First-principles data

rock-salt SeSn, -0.8% isotropic strain within the (001) plane by r²SCAN -> energy relative to the unstrained cell 1.693 meV/atom, mean in-plane stress, positive in tension -1.230 GPa
InGa3Al2N6 (space group Cm), -1% biaxial strain in the (001) plane by r²SCAN -> energy relative to the unstrained cell 3.262 meV/atom, mean in-plane stress, positive in tension -4.332 GPa
Sn3GeS2Se6 (space group P-3m1), -1.6% biaxial strain in the (0001) plane by LDA -> energy relative to the unstrained cell 4.854 meV/atom, mean in-plane stress, positive in tension -2.148 GPa
Li2NbO6Sb (space group R-3), -2% [11-20] uniaxial strain by PET-OMat-S (machine-learned potential) -> energy relative to the unstrained cell 2.831 meV/atom, uniaxial stress, positive in tension -4.204 GPa
HfS2Se6Sn3 (space group P3m1), -0.8% isotropic strain within the (0001) plane by PBE+D3(BJ) -> energy relative to the unstrained cell 1.312 meV/atom, mean in-plane stress, positive in tension -1.069 GPa
Al4AsP2Sb (space group Pmm2), +3% [001] uniaxial strain by SevenNet-0 (machine-learned potential) -> energy relative to the unstrained cell 4.336 meV/atom, uniaxial stress, positive in tension 2.037 GPa
HfNbO8Zr2 (space group P-4m2), -1.5% isotropic strain within the (001) plane by PET-OMAD-S (machine-learned potential) -> energy relative to the unstrained cell 9.076 meV/atom, mean in-plane stress, positive in tension -8.964 GPa
AuCuSn2 (space group C2/m), -1% [001] uniaxial strain by PET-OMAD-S (machine-learned potential) -> energy relative to the unstrained cell 0.665 meV/atom, uniaxial stress, positive in tension -1.123 GPa